Calculated properties

DFT-r2SCAN gives a neutral Se vacancy (next to 1 Al) in a sheet of InAlSe3 (45-atom cell) (remark: doubtful) an E_vac − E_CBM of 4.57 eV.